DFT results

With PBE+D3(BJ), we obtain for triclinic CaCdZn2Br8 (space group P-1) an enthalpy of mixing ΔH_mix from the C2/m end members CdZnBr4 and CaZnBr4 of 1.422 meV per atom.